DFT results

monoclinic BaI<sub>4</sub> (P2<sub>1</sub>/c) by r2SCAN+rVV10 → magnetization M 0.0 Bohr magnetons per atom
tetragonal AgAsOTh (P4/nmm) by HSE06 → magnetization M 0.0 Bohr magnetons per atom
LiBaP (P213) by r2SCAN+rVV10 → magnetization M 0.0 Bohr magnetons per atom
cubic AsCa<sub>2</sub>Pd (Fm-3m) by r²SCAN → magnetization M 0.0 Bohr magnetons per atom
orthorhombic Ca<sub>3</sub>GeN (Pnma) by r2SCAN+rVV10 → magnetization M 0.0 Bohr magnetons per atom
orthorhombic CeCl2F6 (Immm) by r2SCAN+rVV10 → magnetization M 0.0 Bohr magnetons per atom
orthorhombic BrF<sub>3</sub>Sn (Cmc2<sub>1</sub>) by rev-vdW-DF2 → magnetization M 0.0 Bohr magnetons per atom
triclinic AuKS<sub>4</sub>Sn (P-1) by r2SCAN+rVV10 → magnetization M 0.0 Bohr magnetons per atom
rhombohedral HKPbS<sub>2</sub> (R3m) by r2SCAN+rVV10 → magnetization M 0.0 Bohr magnetons per atom
CsKCdSiS4 (I-4) by r²SCAN → magnetization M 0.0 Bohr magnetons per atom
tetragonal GaNb<sub>2</sub>Sb<sub>3</sub> (P-4m2) by r²SCAN → magnetization M 0.0 Bohr magnetons per atom
rhombohedral silver metaniobate (R3c) by r2SCAN+rVV10 → magnetization M 0.0 Bohr magnetons per atom
trigonal AgCuPt<sub>2</sub> (P-3m1) by PBEsol → magnetization M 0.0 Bohr magnetons per atom
monoclinic ClInS<sub>4</sub>Sb<sub>2</sub> (C2/m) by r2SCAN+rVV10 → magnetization M 0.0 Bohr magnetons per atom
orthorhombic O<sub>2</sub>Ti<sub>2</sub>Zr (Cmmm) by r²SCAN → magnetization M 0.0 Bohr magnetons per atom
KHCO2 (Cmcm) by r²SCAN → magnetization M 0.0 Bohr magnetons per atom